First-principles data

Within r2SCAN+rVV10, a T-phase (P42/nmc) HfO2 (101) film with 10 layers of metal ions and vacuum on both sides (bare slab, Miller indices for a 3.6 × 3.6 × 5.2 Å cell) (remark: not checked against measurements) is found to have an average bond length d_avg of surface O coordinated to 3 metal atoms of 2.22 angstrom, an average net atomic charge (Bader) of surface oxygen with 3 cation neighbors of -1.34 e, an average bond length d_avg of surface O coordinated to 4 metal atoms of 2.19 angstrom and an average net atomic charge (Bader) of surface oxygen with 4 cation neighbors of -1.33 e.
a free-standing (101) film of 5 cation layers cut from tetragonal (P42/nmc) Hf0.5Zr0.5O2 (indexed on a 3.6 × 3.6 × 5.2 Å cell, Hf and Zr in alternate planes, with 1 H2O taken up on each face per 45 Å² cell) was studied in r2SCAN+rVV10 (remark: not checked against measurements; sensitive to the arrangement of H), where its ⟨M–O⟩ bond length of 3-coordinated O at the higher-vacuum-level termination equals 2.17 angstrom, its mean net atomic charge from Bader analysis for oxygen bonded to 3 cations at the surface with the higher vacuum energy level equals -1.33 e, its ⟨M–O⟩ bond length of 4-coordinated O at the higher-vacuum-level termination equals 2.21 angstrom, its mean net atomic charge from Bader analysis for oxygen bonded to 4 cations at the surface with the higher vacuum energy level equals -1.34 e, its average bond length d of OH with 1 cation neighbor on the higher-vacuum-level side equals 2.00 angstrom and its average net Bader charge of OH with 1 cation neighbor at the higher-vacuum-level surface equals -0.65 e.
Within r2SCAN+rVV10, a free-standing (011) film of 10 cation layers cut from polar orthorhombic (Pca21) ZrO2 (polar axis c, bare, faces named by its polarization as cut) (remark: not checked against measurements; the film left that phase as it relaxed, and what it became depends on the search) is found to have an average metal–oxygen bond distance for O bonded to 3 cations at the positively poled surface of 2.16 angstrom and a mean net Bader charge of O coordinated to 3 metal atoms at the positive polar face of -1.32 e.